Simulation summary

Q: What does optB88-vdW//rev-vdW-DF2 give for CH₃OH* dissociation into CH₃* and OH* on Cl-precovered Rh(211) (5.6 Cl/nm²) (simulation cell of 1.07 nm² in the surface plane) (remark: the same calculation in rev-vdW-DF2 missed its lab check on clean surfaces' barriers)?
A: The E_TS − E_IS, with the adsorbed reactant as initial state is 1.96 eV, the reverse activation energy relative to the separately adsorbed products is 1.72 eV, the E_TS relative to the gas-phase reactant is 1.12 eV and the E_TS(covered) − E_TS(clean), both relative to the gas phase is 0.64 eV.

Q: What does RPBE//rev-vdW-DF2 give for the reaction chd* → cyclo[CH2CHCHCHCHCH]* + H* on Mo(110) precovered with 1.7 C6H6 per nm² (1.75 nm² cell, chd: 1,3-cyclohexadiene)?
A: The E_TS − E_IS, with the adsorbed reactant as initial state is 0.30 eV.

Q: What does RPBE//rev-vdW-DF2 give for the reaction Ir(hfac)(CO)2* → Ir(CF3C(O)CC(CF3)O)(CO)2* + H* on Ir(100) (hfac: hexafluoroacetylacetonate) (remark: it probably has a faster way to split)?
A: The E_TS − E_IS, with the adsorbed reactant as initial state is 0.83 eV and the E_TS relative to the gas-phase reactant is -0.13 eV.

Task: estimate the optB88-vdW//rev-vdW-DF2 result for the reaction Zn(C2H5)2* → Zn(C2H5)* + C2H5* on Ru(0001) precovered with 3.1 Me-amd per nm² (1.59 nm² cell, Me-amd: N,N'-dimethylacetamidinate) (remark: the same calculation in rev-vdW-DF2 missed its lab check on clean surfaces' barriers).
Answer: E_TS − E_IS, with the adsorbed reactant as initial state 0.11 eV